Relaxed structures from a DFT study of the aqueous cleavage of the Sn-O bond of Sn(OH)3-OSn(OH)3 (a cluster model of SnO2) by acid hydrolysis with H3O⁺; 3 further explicit waters, hydrolysis

They can include metastable forms and fragments. Learned potentials proposed many of the starting structures.

The reactants' complex (15 H, 11 O and 2 Sn atoms, charge +1, singlet), relaxed in B3LYP-D4 in a continuum of water:
28
pbc="F F F"
O -1.724 -0.994 -1.407
Sn 0.128 -1.854 -0.668
O 2.095 -2.471 0.22
O 1.062 -1.781 -2.446
O 0.684 0.164 -0.276
Sn -0.253 1.849 0.641
O 0.526 3.051 -1.086
O -1.808 1.395 -0.594
O 1.458 2.269 1.611
O -0.505 -3.75 -0.903
O -1.019 0.461 2.123
O -1.244 3.428 1.402
O -0.508 -1.853 1.272
H -2.521 -1.499 -1.173
H 2.884 -2.213 -0.289
H -1.86 -0.019 -1.081
H 1.495 3.13 -1.137
H -2.652 1.735 -0.259
H 2.085 1.531 1.556
H -0.348 -4.06 -1.808
H 1.585 0.367 -0.578
H 0.227 2.765 -1.968
H 2.249 -2.18 1.136
H -0.845 -0.528 1.852
H -0.707 3.883 2.07
H -0.655 0.591 3.016
H -1.177 -2.537 1.437
H 1.347 -0.88 -2.665
